Calculated properties

diamond cubic Si, (Se_{Si}–Ni_{i}) defect complex, charge +1, spin 1/2, about Cs symmetry, nucleus: Si with 4 Si at 2.35 to 2.36 Å, 5.8 Å from the atom with the most spin, mean of 2 alike by PBEsol on HSE06 geometries (remark: probably depends on the cell's size) -> Voronoi atomic spin population ρ 0.007 electrons
monoclinic HfO2 (P21/c), Nb_{Hf} defect, ground-state configuration in each charge state by DD-r²SCAN (remark: not checked against measurements) -> donor level (0/+) above Ev 4.15 eV, shift per unit pressure of the (+1/0) defect level measured from the valence band edge, ET − EV 22 meV/GPa, pressure coefficient of the energy separation from the (+1/0) level up to the CBM -14 meV/GPa
NbN (P-6m2), Be diffusion by exchange with a vacancy, on the N sublattice, in a pair with one N vacancy by optB86b-vdW on r²SCAN geometries (remark: not checked against measurements) -> solute–vacancy binding energy (positive = attractive) 0.42 eV
anatase TiO2(001) with a terminal hydroxyl coverage of 4.7 OH/nm², reaction O-Ti(OMe)3* + H2O → O-Ti(OH)(OMe)2* + MeOH (co-reactant's ligand exchange; following O-H* + Ti(OMe)4 → O-Ti(OMe)3* + MeOH; the grafted Ti is bonded to one O and one OH of the surface), 1.28 nm² surface cell by RPBE//r²SCAN+rVV10 (remark: r2SCAN+rVV10 missed its lab check on barriers; a higher saddle may lie on the way; the barrier may be largely the molecule's release from another site; the saddle covers only a later part of the step; the saddle covers only part of the step) -> activation energy of the reverse reaction starting from the adsorbed products 0.01 eV
rhombohedral YOF (R-3m), Li_{Y} defect by DD-RSH-CAM (remark: the host's gap may be too wide) -> transition level (2-/0) above Ev 3.25 eV, transition level (2-/0) below Ec 5.27 eV
HfZrO4 (Pc), (Ga_{Hf}–La_{Hf}) defect complex, spin-1/2 center of approximate C1 symmetry in the -1 charge state, polar o-phase, Hf and Zr ordered on alternate (001) planes by HSE06 hybrid DFT (remark: this charge is never the stable one) -> total spin population on the Ga atoms -0.01 electrons, total spin population on the Hf atoms -0.01 electrons, total spin population on the La atoms 0.02 electrons, total spin population on the O atoms 1.01 electrons, total spin population on the Zr atoms -0.01 electrons
reaction Co(CO)2(NO)(py)(g) + e⁻ → Co(CO)2(NO)⁻(g) + C5H5N(g), py: pyridine by B2GP-PLYP-D3(BJ)//ωB97X-D3(BJ) (remark: not checked against measurements) -> Eth (thermochemical, 0 K) -0.45 eV
pristine m-ZrO2(001), ordered monolayer of the sulfonic acid C18H38O3S (R-SO3H → RSO3* + H*, R = octadecyl, H* on a surface anion), packing density 2.48 molecules/nm², 2 per supercell by rev-vdW-DF2 (remark: includes a rearrangement of the surface) -> no. of gauche bonds in tails 0 per cell, average number of bonds to the surface 2 per molecule, mean d(O_mol–Zr_surf) 2.23 Å
the reaction CH3CH2I* → CH2CH2I* + H* on Ir(111) precovered with 2.5 Me-amd per nm², 1.61 nm² cell, Me-amd: N,N'-dimethylacetamidinate by rev-vdW-DF2 -> stretched C-H bond length in the TS geometry (bond breaking) 1.43 Å, ν‡ (magnitude of the imaginary frequency, fixed slab) 764 1/cm, net adsorbate charge at the transition state from Bader analysis -0.11 e, zero-point vibrational energy correction to the forward reaction barrier -0.13 eV
dimerized (100) surface of Si0.5Ge0.5 with (2×1) periodicity and one chlorine atom adsorbed on each dimer atom, surface Ge atom (bonded to 3 Si, and to C of the adsorbate; 2.0 Å below the adsorbate-free surface's top heavy atom) beside reacted AlMe2(OiPr) (split into C4H10AlClO (with Cl from the slab, with no bond to the surface) and CH3 (on Ge)), at a coverage of 0.82/nm² by PBEsol ΔSCF on r²SCAN+rVV10 geometries (remark: its lab check passed, but had no case like this; one random arrangement of the alloy; a 3p hole stands in for the 3d one; other products may be lower) -> Ge 3d5/2 core-level binding energy (CLBE, from the surface's pre-adsorption vacuum level, aligned to one measured peak) 35.03 eV, Ge 3d5/2 core-level shift with respect to the substrate line 0.07 eV
rhombohedral Sb2Te3, Ar_{i} defect, chemical potentials referenced to the elemental phases by rev-vdW-DF2 with HSE06 band edges (remark: an unsure finite-size correction; a lower state may be missing; not converged with the cell's size; not checked against measurements) -> defect formation energy at mid-gap 2.12 eV, most stable charge state with the Fermi level at midgap 0.00 e
rhombohedral Bi2Se3 (R-3m), Li_{i} defect by DD-RSH-CAM + a hydrogenic model with r²SCAN's band mass (remark: a lower state may be missing; spin-orbit coupling matters here, and is left out; this method missed its lab check) -> donor level (0/+) above Ev 0.75 eV, donor level (0/+) below Ec 0.00 eV
extra Cl atom on the Se side of free-standing Janus monolayer WSSe in the 2H phase by rev-vdW-DF2 -> stable charge state at midgap Fermi level -1 e
electron-impact ion-pair formation from gas-phase Co(CO)2(NO)(PH3) yielding Co(CO)2(PH3)⁺ and NO⁻ by CCSD(T)//ωB97X-D3(BJ) (remark: not checked against measurements; some of this molecule's thresholds have a large triples correction) -> Eth (thermochemical, 0 K) 8.93 eV
α-Al2O3(0001) (hydroxylated, bridging OH: 15.3 nm⁻²), band of the rock of CH3 bonded to Si (mixed with the bend of OH bonded to two Al; the highest in wavenumber of 3 such; 2 modes per cell) at the reacting site before the step O-SiMe3* + Al2Me6 → O-Al2Me5* + SiMe4 (earlier: SiMe3(NMe2) binds at O-H and loses NMe2 as HNMe2), cell area 1.4 nm² by rev-vdW-DF2 (remark: not checked against measurements) -> out-of-plane IR intensity per cell 31 km/mol
RuSi (Pm-3m), Cd diffusion by exchange with a vacancy, on the Si sublattice, in a pair with one Si vacancy by optB86b-vdW on r²SCAN geometries (remark: the same calculation in r2SCAN missed its lab check; may not be converged with the cell's size) -> Q at fixed vacancy concentration 2.10 eV